DFT results

[r2SCAN meta-GGA] substitutional C at the O site with added H near the interface between amorphous Al₂O₃ and bixbyite In₂O₃(001), within non-crystalline Al₂O₃, 0.4 Å from interface no. 1 (remark: one site in one model; one charge is only metastable; the passivant doesn't stay bonded at the defect; includes a wider rearrangement of the stack; an unsure charge correction; the same calculation in HSE06 missed its lab check): thermodynamic charge transition level ε(+5/-1) above the valence-band maximum of bixbyite In₂O₃ = 1.85 eV